First-principles data

DFT (PBE) predicts that the (110) facet of zincblende gallium bismide (9.0 Å film) (remark: doubtful: the gap is so narrow that the bands may be crossed or inverted) has a calculated bandgap of 0.1 eV. r2SCANh predicts that the (100) surface of monoclinic InGaO3 (space group C2/m) (19.1 Å film) has a calculated bandgap of 3.3 eV. Measurements on bulk InGaO3 (β-Ga2O3 type, C2/m) find a band gap of 3.3 eV (approximate).